Calculated properties

Ga4Te2SeS, neutral Ga vacancy (V_{Ga}) (site 6 of 8) in a sheet, 32-site supercell
functional: HSE06 hybrid DFT
remark: doubtful
calculated largest Eg near the Fermi energy: 0.974 eV
total magnetization of the cell: 0.000 μ_B
maximum site-projected spin moment: 0.000 μ_B

rhombohedral SnZrBr6 (tin zirconium bromide) [R-3], Se-on-Br substitution (Se_{Br}), substitution level 1/24
functional: DD-PBE0
remark: doubtful
calculated largest Eg near the Fermi energy: 1.412 eV

rhombohedral ZnSb2Te [R3m], Br-on-Te substitution (Br_{Te}), substitution level 1/7
functional: HSE06+D3(BJ)
calculated largest Eg near the Fermi energy: 0.286 eV
calculated HOMO-LUMO energy gap ΔEHL: 0.000 eV

Ba4Ta2O9 [P63/m], H substituting for O (5-fold site), 1 in 18
functional: r2SCAN meta-GGA
calculated largest Eg near the Fermi energy: 3.201 eV
calculated HOMO-LUMO energy gap ΔEHL: 0.596 eV